{"formula": "RbInAs4", "sg": "C2", "case": "temperature: 300", "xc": "derived from AMSET without the carriers' screening of phonons (r2SCAN's bands fitted to HSE06's, with spin-orbit coupling), and from the phonons' Boltzmann equation (r2SCAN+rVV10)", "n-type zT_max at 600 K with κ_lat extrapolated from 300 K": 0.92}
{"formula": "gamma-LiBO2", "case": "temperature: 300, grain: 20", "xc": "Boltzmann equation in the hybrid HSE06", "average lattice thermal conductivity at 300 K from the Boltzmann transport equation (HSE06) [W/mK]": 36.17, "smallest principal value of the HSE06 BTE lattice thermal conductivity tensor at 300 K [W/mK]": 35.15, "anisotropy factor κ_lat(max)/κ_lat(min) at T = 300 K from the BTE with the HSE06 hybrid functional": 1.09, "mode-averaged relative phonon linewidth ⟨Γ/ω⟩ (HSE06 + BTE, 300 K) [%]": 0.76, "proportion of lattice thermal conductivity due to interband phonon tunnelling at 300 K (Boltzmann transport, HSE06) [%]": 1.30, "orientation-averaged phonon thermal conductivity at 300 K for a crystallite size of 20 nm, calculated with the HSE06 hybrid functional [W/mK]": 11.2}